formula & space group & case & method & remark & result \\
\hline
model Ru native oxide: disordered RuO$_{2}$ overlayer on Ru(0001), 3.8 OH per nm² & - & inhibitor layer of (dimethylamino)trimethylsilane (bound by SiMe3(NMe2) + H* → SiC3H9* + C2H7N), 1.57 nm² surface unit cell & optB88-vdW//r2SCAN+rVV10 & r2SCAN+rVV10 missed its lab check on layers' densities and losses; its electronic state is in doubt; one patch of a glass that a learned potential made & reaction energy per added molecule (from 0 to 0.6 per nm²) -1.10 eV; reaction energy per added molecule (from 0.6 to 1.3 per nm²) -1.16 eV; reaction energy per added molecule (from 1.3 to 1.9 per nm²) -1.05 eV; reaction energy per added molecule (from 1.9 to 2.5 per nm²) -0.64 eV; reaction energy per added molecule (from 2.5 to 3.2 per nm²) 0.81 eV \\
bare C54-phase TiSi$_{2}$(001) & - & reaction Ru(acac)2(CO)2 → Ru(acac)(CO)2* + acac* (with further changes of bonds; Ru(acac)2(CO)2 = bis(acetylacetonato)dicarbonylruthenium), 1.57 nm² periodic slab, gas held at 10 Pa & transition-state theory on rev-vdW-DF2//r2SCAN+rVV10 & this method missed its lab check on sticking probabilities; a higher saddle may lie on the way; a lower, reacted state exists; crowded by its periodic images; includes a rearrangement of the surface; its electronic state is in doubt; other bonds change too; the adsorbed molecule has a nearly broken bond; the product can fall back, so it assumes a further step that takes 1 s; the slab has a lower form & log10 of the net rate per site in s⁻¹, ignoring competing reactions (150 °C) -0.7; log10 of the net rate per site in s⁻¹, ignoring competing reactions (250 °C) -0.4; log10 of the net rate per site in s⁻¹, ignoring competing reactions (350 °C) -0.2; log10 of the net rate per site in s⁻¹, ignoring competing reactions (450 °C) -0.1 \\
OH-terminated amorphous Al$_{2}$O$_{3}$ (7.2 OH nm⁻²) & - & reaction MoOF4 → MoOF3* + F* at a full inhibitor layer of bis(dimethylamino)dimethylsilane (bound by SiMe2(NMe2)2 + H* → SiC4H12N* + C2H7N; 1.8 per nm²), 1.11 nm² periodic slab, gas held at 10 Pa & transition-state theory on r2SCAN+rVV10 & not checked against measurements; from a constrained structure, not a true saddle; one patch of a glass that a learned potential made; the slab has a lower form; the top may be a constrained point on the way into the layer; with estimated vibrations & log10 of the prefactor of the reaction from the adsorbed state in s⁻¹ (400 °C) 13.2; log10 of the rate constant of the reaction from the adsorbed state in s⁻¹ (400 °C) 4.9 \\
substitutional Re on the Hf site in freestanding 1T-HfSe$_{2}$ monolayer & - & - & rev-vdW-DF2 & such values missed their lab check & transition level above valence band (0/-1) 0.42 eV; transition level below conduction band (0/-1) 0.15 eV; transition level relative to the vacuum level (0/-1) -5.28 eV; transition level above valence band (-1/-2) 0.79 eV; transition level below conduction band (-1/-2) -0.22 eV; transition level relative to the vacuum level (-1/-2) -4.90 eV \\
aqueous conversion of [VO(H3SiO4)(OH)2] (tetrahedral, singlet, ligand bound by 1 O, protonated at O ×3) to [VO2(H3SiO4)(H2O)3] (octahedral, singlet, ligand bound by 1 O, protonated at O ×3) & - & balanced by liquid water; ligand, in any protonation state: silicate & ωB97M-V/SMD//B3LYP-D4 with no outer waters & not checked against measurements & standard Gibbs energy change at 25 °C 36.4 kJ/mol \\
the reaction CH2CH* → CH2* + CH* on Mo(111) & - & - & harmonic transition-state theory on RPBE//rev-vdW-DF2 & - & log10 of the forward rate constant in s⁻¹ (200 °C) 5.0; log10 of the forward rate constant in s⁻¹ (300 °C) 6.5; log10 of the forward rate constant in s⁻¹ (400 °C) 7.5; log10 of the backward rate constant in s⁻¹ (300 °C, per site at unit coverages) 4.1 \\
pre-reaction complex of the gas-phase reaction CH$_{3}$CH$_{2}$OH + Si(NH$_{2}$)$_{4}$ → NH$_{3}$ + Si(NH$_{2}$)$_{3}$(OCH$_{2}$CH$_{3}$) & - & singlet; second reactant: a molecular model of an amino group; surface modeled: silicon nitride & ωB97X-D3(BJ) & - & H-O distance (bond that the reaction breaks) 0.98 Å; H-O Mayer bond order (bond that the reaction breaks) 0.94; Si-N distance (bond that the reaction breaks) 1.74 Å; Si-N Mayer bond order (bond that the reaction breaks) 1.08; H-N distance (bond that the reaction forms) 2.00 Å; H-N Mayer bond order (bond that the reaction forms) 0.07 \\
clean (0001) facet of Ru & - & reaction Ti(NMe2)4 → C8H23N4Ti* + H* (by C-H scission; Ti(NMe2)4 = tetrakis(dimethylamido)titanium) at a full inhibitor layer of (dimethylamino)trimethylsilane (bound by SiMe3(NMe2) → SiC5H14N* + ½ H2; 1.9 per nm²), 1.57 nm² surface unit cell & r2SCAN+rVV10 & the inhibitors move aside, over an unknown barrier & reacting C-H distance at the transition state 1.62 Å; reacting H-Ru distance at the transition state 1.70 Å; reacting C-Ru distance at the transition state 2.42 Å \\
free-standing ($\bar{1}$11) slab of monoclinic (P21/c) Hf$_{0.5}$Zr$_{0.5}$O$_{2}$ with 5 cation layers & - & alternating planes of hafnium and zirconium, uptake of 1 NH$_{3}$ per 44 Å² cell on each face & PBEsol on r2SCAN+rVV10 geometries & not checked against measurements; sensitive to the arrangement of H & magnitude of the difference between its faces' vacuum levels 0.00 eV \\
bare W(110) & - & reaction HfCl4 → HfCl3* + Cl* at a full inhibitor layer of bis(dimethylamino)dimethylsilane (bound by SiMe2(NMe2)2 → SiC4H12N* + C2H6N*; 1.3 per nm²), less one molecule per cell,, 1.48 nm² cell, gas at 10 Pa & transition-state theory on r2SCAN+rVV10 & not checked against measurements; with estimated vibrations & log10 of the prefactor of the reaction from the adsorbed state in s⁻¹ (250 °C) 13.1; log10 of the rate constant of the reaction from the adsorbed state in s⁻¹ (250 °C) 10.8 \\
amorphous InGaZnO$_{4}$ quenched at 3 K/ps & - & Zn atom (bonded to 4 O and 1 H; to 5 O without the defect; 1.76 Å from the defect) at an O vacancy holding one H (charge -1; as H on metal; the missing O was bonded to 1 In, 1 Ga and 1 Zn; nearest metals In at 1.7 Å, Ga at 1.8 Å, Zn at 2.1 Å, Zn at 2.8 Å and Ga at 3.1 Å) & HSE06 on r2SCAN geometries & such values missed their lab check; a learned potential made the glass; metals trap two of the electrons, and in HSE06 such forms are almost never as stable as charge +1 & quadrupole coupling C_Q of ⁶⁷Zn 23.4 MHz \\
gas-phase reaction NbCl4(OEt) → NbCl4 + OEt & - & - & a collision-limit estimate on r2SCAN-D4//PBE0-D3(BJ) & not checked against measurements & log10 of an upper bound on the high-pressure rate constant in s⁻¹ (200 °C) -15.8; log10 of an upper bound on the high-pressure rate constant in s⁻¹ (300 °C) -9.6; log10 of an upper bound on the high-pressure rate constant in s⁻¹ (400 °C) -5.3 \\
clean Si(001)-2×1 & - & band of the bend of SiH bonded to three Si (2 modes per cell) at the reacting site after the step PH3(g) → PH2* + H* (at the two atoms of one dimer (bare Si and bare Si)), 2.4 nm² cell & r2SCAN+rVV10 & not checked against measurements; this method's intensities are noisy on Si and Ge, and weak ones by twofold or more; the product may have lower forms & infrared intensity (per cell, field normal to the surface) 0.1 km/mol \\
amorphous In-Ga-Zn oxide (In:Ga:Zn = 1:1:2) & - & Zn atom (neighbours O at 1.91, 1.95, 2.00 and 2.05 Å; nearest metal Zn at 3.00 Å), defect-free, quenched sample 5 & r2SCAN ΔSCF & not checked against measurements; a learned potential made the glass & core-level Zn 2p binding-energy shift (relative to its element's mean in the defect-free film) -0.20 eV \\
gaseous InMe(NHMe)⁻ & - & singlet, anion of: methyl(methylamido)indium & ωB97X-D3(BJ) & - & Hirshfeld charge on the In atom -0.12 e; Hirshfeld charge on the methyl ligand -0.42 e; Hirshfeld charge on the methylamido ligand -0.46 e \\
wurtzite AlN & P63mc & C on N's site next to a vacancy of Al, charge -2 & r2SCAN & such values missed their lab check & initial-state N 1s binding-energy shift from the perfect crystal (mean over 3 atoms 2.6 Å from the defect's centre) -2.18 eV; initial-state N 1s binding-energy shift from the perfect crystal (mean over 3 atoms 3.8 Å from the defect's centre) -0.56 eV; initial-state N 1s binding-energy shift from the perfect crystal (one atom 4.1 Å from the defect's centre) -0.98 eV \\
ZrO$_{2}$, tetragonal, S.G. P42/nmc, cation sites 3.12% La and 3.12% Ta & - & zero stress, one Zr$_{30}$LaTaO$_{64}$ special quasirandom structure (SQS) & r2SCAN+rVV10 & - & mean Born effective charge of La 4.25 e; mean Born effective charge of Zr 5.45 e; mean Born effective charge of Ta 6.08 e; mean Born effective charge of O -2.72 e \\
β-Si3N4 & P63/m & B on Si's site next to interstitial H, charge 0 & r2SCAN & - & Bader charge of Si (mean over 2 atoms 2.8 Å from the defect's centre) 3.09 e; Bader charge of Si (one atom 3.1 Å from the defect's centre) 3.08 e; Bader charge of N (one atom 3.2 Å from the defect's centre) -2.31 e; Bader charge of Si (one atom 3.5 Å from the defect's centre) 3.08 e; Bader charge of Si (one atom 3.6 Å from the defect's centre) 3.08 e; Bader charge of Si (one atom 3.7 Å from the defect's centre) 3.08 e \\
gas-phase reaction CoI2 → CoI + I & - & - & a collision-limit estimate on ωB97M-V//PBE0-D3(BJ) & not checked against measurements; unsure, as CCSD(T) disagrees; spin-orbit coupling is treated only roughly & log10 of an upper bound on the high-pressure rate constant in s⁻¹ (200 °C) -12.7; log10 of an upper bound on the high-pressure rate constant in s⁻¹ (300 °C) -7.7; log10 of an upper bound on the high-pressure rate constant in s⁻¹ (400 °C) -4.1 \\
gas-phase reaction Y(nPr)3 → YH(nPr)2 + propene & - & - & transition-state theory on ωB97M(2)//PBE0-D3(BJ) & not checked against measurements; the saddle lies below the separated products & log10 of the high-pressure rate constant in s⁻¹ (200 °C) 5.5; log10 of the high-pressure rate constant in s⁻¹ (300 °C) 6.9; log10 of the high-pressure rate constant in s⁻¹ (400 °C) 7.9 \\
iridium (111) surface, bare before adsorption, with 15.7 × 10¹⁴ N atoms/cm² adsorbed & - & reaction 1/2 N2(g) → N(surface), surface unit cell of 0.76 nm² & RPBE//r2SCAN+rVV10 & r2SCAN+rVV10 missed its lab check; a rebuilt layer, which a real surface needn't reach & mean reaction energy (from zero up to this coverage) 1.15 eV; mean reaction energy (from 11.8 per nm² up to this coverage) 1.78 eV \\
neutral complex [Ti(C$_{6}$H$_{8}$N$_{3}$O$_{2}$)(OH)$_{3}$] in water & - & octahedral, singlet, ligand bound by 1 amine N, 1 carboxyl O and 1 ring N, protonated at ring N; ligand, in any protonation state: L-histidinate & B3LYP-D4/C-PCM with 12 explicit outer waters & - & mean bond length from Ti to the ligand's carboxyl O 2.123 Å; mean bond length from Ti to the ligand's ring N 2.229 Å; mean bond length from Ti to the ligand's amine N 2.248 Å; mean bond length from Ti to hydroxide 1.844 Å; number of hydrogen bonds donated to the outer waters 3; number of hydrogen bonds accepted from the outer waters 6 \\
substitutional As on one Si site 5.1 Å below the Si-terminated PtSi(011) surface & - & c > a > b cell setting & r2SCAN+rVV10 on rescaled rev-vdW-DF2 geometries & the same calculation in rev-vdW-DF2 missed its lab check on pure metals & substitution energy (As taken from gaseous AsH3 minus 3/2 H2, Si returned to solid Si) 0.61 eV \\
polar orthorhombic ZrO$_{2}$ (space group 29) with cation-site Mg at 3.12% and compensating O vacancies on 1.56% of the O sublattice & - & zero external stress, single Zr$_{31}$MgO$_{63}$ SQS cell, concerted ferroelectric switching by O migration across the cation layers via Pbcm & LDA & not checked against measurements & switching barrier 126.6 meV per formula unit; energy of the reversed state relative to the start, with the dopants left in place 0.0 meV per formula unit; spontaneous polarization (half the charge switched along c) 65.5 μC/cm² \\